[r²SCAN] Co2B [I4/mcm], spins ferromagnetic (remark: doubtful): ΔH_f = -0.2 eV per atom